Crystal	Symmetry	System	Theory	Remark	Result
a-SiO2 (1.4 free OH nm⁻²)	-	etch step (*O)3Si(OH) + H2O(g) + H2O(g) → (*O)2Si(OH)2 + *OH + H2O(g) (H2O breaking the Si-O back bond, with a second H2O as the proton's relay), surface Si with pre-reaction bonds to O of 1.62, 1.63, 1.65 and 1.66 Å, of which the 1.66 Å one breaks, lateral cell area 1.45 nm²	rev-vdW-DF2//r²SCAN+rVV10	r2SCAN+rVV10 missed its lab check on barriers; one patch of a glass that a learned potential made; one site of one small amorphous model; the barrier may be largely the molecule's release from another site; the surface is metastable, as it has a lower form	Ea (from the adsorbed state) 0.39 eV; energy of the transition state with respect to the infinitely separated reactants -0.85 eV; backward activation energy Ea,b (adsorbed products as reference) 1.08 eV; overall activation energy (maximum energy rise from any state to any later state, desorption included) 0.46 eV
decomposition of HCl* to Cl* and H* on the (011) surface of PtSi indexed with b < a < c, Si-terminated and precovered with 7.6 Pt per nm²	-	A = 1.58 nm²	harmonic transition-state theory on RPBE//rev-vdW-DF2	an adsorbed state may be short-lived; the layer has a lower arrangement that the search missed; the saddle has no imaginary mode on a rigid slab; the reactant is unbound in this method, so this means little	log10 of the forward rate coefficient in s⁻¹ at 200 °C 11.7; log10 of the forward rate coefficient in s⁻¹ at 300 °C 11.8; log10 of the forward rate coefficient in s⁻¹ at 400 °C 11.8
Si(100)-(2×1), with one H on each dimer atom	-	band of the Si-H stretch of SiH bonded to three Si (the highest in wavenumber of 3 such; one mode per cell) at the reacting site after the step Si-H* + Ir(acac)3 → Si-Ir(acac)2* + Hacac, 1.2 nm² cell	PBEsol	the product may have lower forms	wave number (harmonic) 2157 cm^-1
bixbyite In2O3	-	substitutional N impurity at the O site, spin state with total moment 1 μB for defect charge 0 and 0 μB for defect charge -1	DD-r²SCAN	such values missed their lab check	energy released on relaxing charge state 0 from the equilibrium geometry of charge state -1 to its own 1.02 eV; dimensionless Huang–Rhys coupling constant S for the defect relaxing in charge state 0 from its charge -1 geometry 30; energy of the effective phonon mode at charge 0, 1D configuration coordinate for the 0/-1 transition 30 meV; energy released on relaxing charge state -1 from the equilibrium geometry of charge state 0 to its own 1.20 eV; dimensionless Huang–Rhys coupling constant S for the defect relaxing in charge state -1 from its charge 0 geometry 29; energy of the effective phonon mode at charge -1, 1D configuration coordinate for the 0/-1 transition 38 meV
titanium nitride TiN	#225	free-standing 1.6 nm diameter [100] nanowire, 90-atom Ti45N45 repeat unit	RPBE on rescaled r²SCAN geometries	not checked against measurements	E − E_bulk per atom at 0 K 0.215 eV atom⁻¹; excess energy normalized by the nominal surface area at 0 K 1.43 J/m²
bare a-Al2O3	-	etch step *AlBr2 + HBr(g) → *AlBr2-Br + H (on 1 Br) (HBr splitting its H-Br bond; once the site has reacted with 2 HBr), before the step the site Al has bonds of 1.70, 1.78 and 1.83 (to O) and 2.29 Å (to Br), 1.11 nm² slab cell	r²SCAN+rVV10	one patch of a glass that a learned potential made; the path only exchanges a proton, and ends with the molecule whole; the reference surface relaxed to a lower form; the site starts with other ligands than the equation's	change in the slab's outward dipole per simulation cell on going from the unreacted surface to the saddle point -0.11 e Å
clean Ge(111)-(2×2) adatom reconstruction	-	neutral N atom on Ge's site, surface supercell of 1.66 nm²	r²SCAN+rVV10	this method missed its lab check; includes a rearrangement of the surface; may include the trapping of the dopant's carrier	energy of segregation from the sixth atomic layer into an adatom's place, negative when favourable -0.32 eV; segregation energy L6 → L1 (under adatom), negative = favourable -0.69 eV; segregation energy, 6th atomic layer → 2nd atomic layer (negative = favourable) -1.25 eV
titanium oxide TiO2	#141	anatase, (011)[100] shear, remaining stresses relaxed to zero	r2SCAN	not checked against measurements	engineering shear strain at peak shear stress 14.9 %
alpha-GaN	-	Fe diffusing interstitially, path: the lowest for long-range travel within one plane, charge +1	PBEsol	a rival form or path lies close; the supercell may bias an open shell's anisotropy; not checked against measurements	lowest principal component of the activation elastic dipole tensor, transition state minus the orientation average of the ground state (positive if the crystal expands) -2.3 eV; intermediate principal value of the saddle-point elastic dipole tensor relative to the orientation-averaged ground state (positive = expansive) 2.3 eV; maximum eigenvalue of the elastic dipole difference P_saddle − ⟨Pgs⟩, with ⟨ ⟩ the average over orientations (positive = expansive) 7.6 eV
monoclinic ZrO2	#14	N at an interstitial site, spin state with total moment 1 μB for defect charge +2 and 0 μB for defect charge +1	HISS	the host also self-traps holes; such values missed their lab check	vertical photoluminescence energy for hole capture at charge +1 0.79 eV; vertical valence-band-to-defect transition energy, initial charge +2 4.88 eV
reaction H2* + Cl* → HCl* + H* on Si-terminated TaSi2(10-12) precovered with 9.2 Cl per nm²	-	A = 1.53 nm²	harmonic transition-state theory on rev-vdW-DF2	this method missed its lab check on clean surfaces' barriers; the surface itself rearranges; the layer rearranges into a lower form than its reference; the layer rearranges into a higher form than its reference, and a lower one may exist; an adsorbed state may be short-lived; the layer has a lower arrangement that the search missed; may include a further rebuilding of the surface; the layer is metastable	log₁₀(k1/s⁻¹), forward step, per site with θ = 1 for each adsorbed reactant, T = 200 °C -3.5; log₁₀(k1/s⁻¹), forward step, per site with θ = 1 for each adsorbed reactant, T = 300 °C -1.3; log₁₀(k1/s⁻¹), forward step, per site with θ = 1 for each adsorbed reactant, T = 400 °C 0.3
Si dangling bond (backed by two C and one O) with added H near the interface of SiO2 on 3C-SiC(001)	-	0.7 Å into the 3C-SiC from interface 1	HSE06	one site in one model; a lower structure may be missing; this method missed its lab check	passivation reaction energy (negative if exothermic) exchanging atoms with H2 molecules (Fermi level at mid-gap of 3C-SiC) -1.17 eV
bond-breaking step that turns adsorbed CH2NH2 into adsorbed CHNH2 plus hydrogen adatom on Si/Ti-terminated Ti5Si3(0001)	-	-	rev-vdW-DF2	not checked against measurements; the program warned about an electronic state	reaction energy with each species adsorbed separately -0.73 eV
hydrogenated amorphous silicon, with 10% H (modelled as H12Si108)	-	reaction Si-Si + HBr → Si-Br + H-Si of one molecule with one Si-Si bond, at one 2.43 Å bond picked for a low transition state, with the attacked Si bonded to 4 Si, and the leaving Si to 4 Si at angles of 94°, 104° and 126° to the bond, in the product	r²SCAN+rVV10	a learned potential made the glass; other bonds change too	internuclear distance r(Si–Si), attacked atom to leaving atom 3.26 angstrom; r(Si_attacked–Br_molecule) 2.48 angstrom; r(Br_mol···H_transferred) 2.75 angstrom; d(Si_leaving–H_transferred) 1.62 angstrom
polar orthorhombic (Pca21) Hf0.5Zr0.5O2 with La on 3.12% of the cation sites and H on 1.56% of the anion sites	-	stress-free, single Zr16Hf15LaO63H special quasirandom structure, lowest-barrier path found without constraints for polarization reversal in 32 formula units	HSE06 on r²SCAN+rVV10 geometries	not checked against measurements	polarization reversal barrier 67.9 meV per formula unit
N2O* → NO* + N* on Ru(0001) precovered with 4.9 C2H5/nm²	-	A = 1.02 nm²	harmonic transition-state theory on rev-vdW-DF2	this method missed its lab check on clean surfaces' barriers; the layer has a lower arrangement that the search missed; the layer rearranges into a higher form than its reference, and a lower one may exist; the search may have missed a lower arrangement of the layer	log10 of the forward rate coefficient in s⁻¹ at 200 °C 11.8; log10 of the forward rate coefficient in s⁻¹ at 300 °C 12.0; log10 of the forward rate coefficient in s⁻¹ at 400 °C 12.2; common logarithm of the rate constant of the back reaction in s⁻¹ per site, at 300 °C and unit coverages -7.1